First-principles data

formula & system & functional & remark & result \\
\hline
otherwise H-saturated Si(110) surface & band of the antisymmetric deformation of SiH3 bonded to Ge (2 modes per cell) at the reacting site before the step SiH3* → SiH* + H2(g) (at two bonded surface atoms (Ge-SiH3 and Ge-H)), 1.3 nm² cell & GGA-PBEsol & not checked against measurements & infrared intensity (per cell, field normal to the surface) 2.3 km/mol \\
α-cristobalite SiO₂(101) with a single-silanol density of 4.9 nm⁻² & band of the antisymmetric C-H stretch of CH3 bonded to N (the higher in wavenumber of 2 such; 3 modes per cell) at the reacting site before the step O-Hf(C5H5)(NMe2)2* → O-HfH(C5H5)(NMe2)* + MeN=CH2 (earlier: HfCp(NMe2)3 binds at O-H and loses NMe2 as HNMe2), 1.6 nm² cell & GGA-PBEsol & not checked against measurements; rough, from few k-points & infrared intensity (per cell, summed over both in-plane directions) 32 km/mol \\